First-principles data

When a surface In atom (bonded to 3 As; 0.7 Å below the surface's top heavy atom; one of 3 alike) of pristine In₀.₅Ga₀.₅As (110) facet is calculated with r2SCAN ΔSCF on r2SCAN+rVV10 geometries (remark: its lab check passed, but had no case like this; the alloy is an ordered stand-in), the In 3d5/2 relative binding energy (substrate line set to zero) is 0.33 eV, the initial-state contribution to the In 3d5/2 core-level shift relative to the substrate peak is 0.23 eV and the final-state component of the In 3d5/2 CLS (referenced to the substrate line) is 0.10 eV. When the gas-phase reaction YCl2(NiPr2) → YCl2 + NiPr2 is calculated with a collision-limit estimate on ωB97M-V//PBE0-D3(BJ) (remark: not checked against measurements), the upper limit of log10 k∞ (k∞ in s⁻¹) at 200 °C is -23.1, the upper limit of log10 k∞ (k∞ in s⁻¹) at 300 °C is -15.6 and the upper limit of log10 k∞ (k∞ in s⁻¹) at 400 °C is -10.3. We ran RPBE + Boltzmann transport on CaNiN (P4₂/mmc) (remark: the same calculation in r2SCAN missed its lab check) and found that its ρ_a(373 K), phonon-limited is 4.04 μΩ·cm, its electrical resistivity due to phonon scattering at 373 K, current along c is 180 μΩ·cm and its orientationally averaged phonon-limited resistivity at 373 K is 6.00 μΩ·cm. We ran scalar-relativistic r2SCAN on a pair of neutral Ta atoms in vacuum (spin treatment: unrestricted, state: lowest found) and found that its 2M_S at R = 1.6 Å is 2. When gaseous AlHCl⁺ (singlet, cation of: chlorohydridoaluminium) is calculated with ωB97X-D3(BJ), the Al–H distance is 1.542 Å, the Al–Cl distance is 1.996 Å and the Cl–Al–H angle is 180 °. We ran r2SCAN with a full core hole on an O atom (of a hydroxyl; neighbours Zn at 1.94 Å (which has 4 O), In at 2.11 Å (5 O); H at 0.990 Å; 0.99 Å from the defect) at interstitial H (charge +1; as a hydroxyl; nearest metals Zn at 2.5 Å, In at 2.6 Å, Ga at 2.9 Å, Zn at 2.9 Å and Zn at 3.1 Å) in a-InGaZnO₄ obtained at a quenching rate of 3 K ps⁻¹ (1 eV line broadening, absolute energy scale set by the measured peak of ZnO) (remark: not checked against measurements; a learned potential made the glass; includes a lasting rearrangement of the glass) and found that its O K-edge XANES peak height (absolute cross section, peak 1 of 2) is 1.32 Mb and its O K-edge XAS intensity at the top of peak 2 of 2 (as a cross section) is 0.76 Mb. We ran rev-vdW-DF2//r2SCAN+rVV10 on DMAC on Ge(111) with every top-layer Ge atom capped by one H (undissociated, 0.80 molecules/nm²) (remark: not checked against measurements) and found that its adsorption energy relative to ½ [AlMe2Cl]2 is 0.15 eV. When C diffusing interstitially in Cu (Fm3̄m) (p(CH₄) = p(H₂) = 1 bar, assuming a dilute solution and no compound formation) is calculated with PBEsol + harmonic transition-state theory on rescaled r2SCAN geometries and vibrations (remark: the same calculation in r2SCAN missed its lab check on diffusivities), the log10 permeability in atoms/(m·s) at 100 °C is -35.5, the log10 permeability in atoms/(m·s) at 400 °C is -7.0 and the log10 permeability in atoms/(m·s) at 800 °C is 6.5.